Within HSE06, the (172) surface of Sn2IF3 (Cmcm) (ending in Sn2IF3 over Sn2IF3, from the bulk band edges) is found to have an ionization potential (IP) of 5.98 eV.
Within r2SCAN, a pair of Zn_Zr and Zr_Zn antisite defects in Zr3Zn3C (Fd-3m) (charge: 0) is found to have a total energy change on exchanging the positions of two nearby atoms of 3.50 eV.
AgGaSeS (I212121) was studied in r2SCAN, where its E_above_hull equals 4 meV atom⁻¹, its atomisation energy per atom equals 3.38 eV/atom and its density ρ equals 5.19 g/cc.
O_F in Rb2NaAl6F21 (C2) (4c (0.03, 0.65, 0.29)) was studied in HSE06 (remark: By its imaginary polar vibration the perfect crystal would distort at 0 K, and these numbers are for the undistorted form), where its E(0/+) - E_VBM equals 1.54 eV, its E_CBM - E(0/+) equals 8.02 eV, its E(−/0) - E_VBM equals 4.31 eV and its E_CBM - E(−/0) equals 5.26 eV.
Tin diffusion via vacancies in beta-Sn (path: the easiest) was studied in r²SCAN on a learned potential's paths, where its diffusion barrier equals 0.12 eV.
P_As in ordered ZnGeAs0.5P1.5 (C2) (at the chemical potential limit most favorable to the defect) was studied in r²SCAN with HSE06 band edges, where its energy of defect formation with the Fermi level at the gap centre equals -0.04 eV.
Al and Mo on each other's sites in MoAlB MAB phase (Cmcm) (charge: 0) was studied in r2SCAN, where its total energy change on exchanging the positions of two nearby atoms equals 3.20 eV.
The (111) surface of SbP2O6 (Cmcm) (ending in half a plane of O over PO) was studied in r2SCAN, where its displacement of surface oxygen atoms away from the middle of the slab equals -1.27 Å.
The (311) facet of GaMo4Te4Se4 (F-43m) (outermost layer Mo, subsurface 2 Se and Mo and, on the other side, outermost layer TeSe, subsurface Ga) was studied in r2SCAN, where its γ_avg equals 0.50 J/m² and its directionally averaged mean tensile surface stress f equals 0.6 N/m.
A dilute Si solute in NbO (Pm-3m) was studied in r2SCAN (remark: it replaces Nb; with a chemical potential of -0.38 eV for the replaced atom), where its ΔH_sol (elemental solute reference) equals 2.36 eV.
Within r²SCAN+rVV10, neutral V_Sb in Cs6GaSb3 (P2_1/m) (2e (0.07, 0.25, 0.77), Sb-rich environment) is found to have an unrelaxed defect formation energy of 2.97 eV and a change in net magnetisation of 1 μ_B.
Interstitial hydrogen diffusion in rock-salt MgO (q = +1) was studied in r2SCAN (remark: this method missed its lab check), where its 3D migration barrier equals 0.34 eV.
BaAgP (P6_3/mmc) was studied in r²SCAN+rVV10, where its calculated smallest valence-to-conduction band separation at the same k-point equals 0.83 eV.
The (20-1) facet of Na(CH4ON2)Cl·H2O (C2) (outermost layer H, subsurface O, H and H, from the bulk band edges) was studied in r²SCAN+rVV10, where its ionization potential (IP) equals 7.25 eV.
N_O in α-PbO2-type GeO2 (Pbcn) was studied in r²SCAN with HSE06 band edges, where its emission linewidth at room temperature for hole capture by the -1 charge state equals 0.68 eV.
Within r²SCAN+rVV10 with HSE06 band edges, Sr on Ag's site in AgAlSiSe4 (I-4) (in the growth that favours it most) is found to have an energy of defect formation with the Fermi level at the gap centre of 2.07 eV.
Ba_Rb in Rb2NaHoF6 (I4/m) was studied in r²SCAN with HSE06 band edges (remark: further charges may be stable; 4f levels left out), where its E(0/+) - E_VBM equals 7.89 eV and its E_CBM - E(0/+) equals 1.00 eV.
Within r²SCAN+rVV10 with HSE06 band edges, V_Se in ordered Hg0.4Cd0.4Zn0.2Se (I-4m2) (2c (0, 0.5, 0.25)) is found to have an E(0/2+) - E_VBM of 0.41 eV and an E_CBM - E(0/2+) of 0.37 eV.
Within HSE06, I_Se in InSbSe (Cm) (2a position with (x, y, z) = (0.89, 0, 0.22)) (remark: further charges may be stable) is found to have an E(−/+) - E_VBM of 1.38 eV and an E_CBM - E(−/+) of 0.13 eV.
The (110) surface of ScPd2Zn2 (C2/m) (ending in Zn over Pd and, on the other side, ending in Sc over Zn) was studied in r2SCAN, where its γ_avg equals 1.47 J/m² and its directionally averaged mean tensile surface stress f equals 1.2 N/m.
Within r2SCAN, a dilute Se dopant in Ta3Ni20B6 (Fm-3m) (remark: it replaces Ta; with a chemical potential of -1.67 eV for the replaced atom) is found to have a ΔH_sol (elemental solute reference) of 0.38 eV.
Within r²SCAN+rVV10, the (100) facet of ordered Ba0.5Ca0.5Sb2 (Pm) (outermost layer Ba, subsurface Sb) is found to have a vacuum work function of 1.90 eV.
Within r²SCAN with HSE06 band edges, Si_i in Hf3SiO8 (I-42m) is found to have an unpaired electron number in the q = +4 state of 0.00, an unpaired electron number in the q = +2 state of 0.00, an unpaired electron number in the q = 0 state of 0.00, an unpaired electron number in the q = -1 state of 1, an unpaired electron number in the q = -2 state of 0.00 and an unpaired electron number in the q = -3 state of 1.
Sr3CaIrO6 (R-3c) was studied in r2SCAN, where its shortest Ir–O bond length equals 2.04 Å, its shortest Ca–O bond length equals 2.34 Å and its shortest Sr–O bond length equals 2.54 Å.